Calculations on MgCdSe2 [P-4m2] with HSE yield a calculated lowest direct bandgap of 2.44 eV, a bandgap calculated with spin–orbit coupling (SOC) of 2.31 eV, a mass density of 4.43 g/cc and a ΔE vs. competing phases of 5 meV/atom.
With HSE, we obtain for distorted perovskite CaHfS3 a calculated lowest direct bandgap of 2.32 eV and a bandgap calculated with spin–orbit coupling (SOC) of 2.27 eV.
Calculations on LaIr2O6 [P-31m] with HSE yield a calculated lowest direct bandgap of 0.81 eV.
Calculations on ZnAl2Te4 [I-4] with HSE yield a calculated lowest direct bandgap of 2.57 eV.
With HSE, we obtain for NaSn3P3 [Pmc2_1] a calculated lowest direct bandgap of 1.92 eV.
Calculations on ScGa(BO3)2 [R-3] with HSE yield a calculated lowest direct bandgap of 6.67 eV and a bandgap calculated with spin–orbit coupling (SOC) of 6.51 eV.
Calculations on MgBeTe2 [I-42d] with HSE yield a calculated lowest direct bandgap of 2.86 eV.
Calculations on RbBa2As5 [Cmc2_1] with HSE yield a calculated lowest direct bandgap of 1.14 eV and a bandgap calculated with spin–orbit coupling (SOC) of 0.86 eV.